{"compound": "monoclinic CuNi3Mg4", "space_group": "C2/m", "method": "HSE12", "electronic density of states near the Fermi level (within about 0.4 eV) [states/eV per atom]": 0.356}
{"compound": "hexagonal Sc2S", "space_group": "P63mc", "system": "selenium at the sulfur position (Se_S), substitution level 1/8", "method": "WC", "electronic density of states near the Fermi level (within about 0.4 eV) [states/eV per atom]": 0.984}
{"compound": "tetragonal Al2CuZr", "space_group": "P4/mmm", "system": "neutral zirconium antisite on the copper site (Zr_Cu), 32-atom simulation cell", "method": "HSE", "electronic density of states near the Fermi level (within about 0.4 eV) [states/eV per atom]": 0.289}
{"compound": "tetragonal Au4AgBa2Sb3", "space_group": "P-4m2", "method": "r²SCAN", "electronic density of states near the Fermi level (within about 0.4 eV) [states/eV per atom]": 0.302}
{"compound": "monoclinic Ti5RbSe8", "space_group": "C2/m", "method": "rev-vdW-DF2", "electronic density of states near the Fermi level (within about 0.4 eV) [states/eV per atom]": 0.710}
{"compound": "hexagonal CuSrP", "space_group": "P63/mmc", "method": "GGA-PBEsol", "electronic density of states near the Fermi level (within about 0.4 eV) [states/eV per atom]": 0.166}
{"compound": "tetragonal WZr2Si2", "space_group": "P4/mbm", "method": "OFR2", "electronic density of states near the Fermi level (within about 0.4 eV) [states/eV per atom]": 0.370}
{"compound": "orthorhombic Cu3SbS4", "space_group": "Pmn21", "system": "iodine at the sulfur position (I_S) (site 3 of 3), substitution level 1/16", "method": "r²SCAN+D4+SOC", "electronic density of states near the Fermi level (within about 0.4 eV) [states/eV per atom]": 0.322}
{"compound": "hexagonal Y5Ge3C", "space_group": "P63/mcm", "system": "arsenic at the germanium position (As_Ge), substitution level 1/12", "method": "r²SCAN", "electronic density of states near the Fermi level (within about 0.4 eV) [states/eV per atom]": 0.453}
{"compound": "tetragonal Pt5Zr3", "space_group": "P4/mmm", "system": "hafnium at the zirconium position (Hf_Zr) (14-fold site), substitution level 1/12", "method": "GGA-PBEsol", "electronic density of states near the Fermi level (within about 0.4 eV) [states/eV per atom]": 0.459}
{"compound": "trigonal Al5NiLa3", "space_group": "P31m", "method": "GGA-PBEsol", "electronic density of states near the Fermi level (within about 0.4 eV) [states/eV per atom]": 0.683}
{"compound": "monoclinic PdPt7Ge3Si5", "space_group": "Pm", "system": "neutral missing germanium atom (v_Ge) (next to 2 Ge, 2 Pd and 4 Pt), 32-atom simulation cell", "method": "GGA-PBEsol", "electronic density of states near the Fermi level (within about 0.4 eV) [states/eV per atom]": 0.246}